DFT results

Formula  Space group  Functional  Bulk modulus [GPa]
Au3In20MoSe32  Cm  r²SCAN+rVV10  34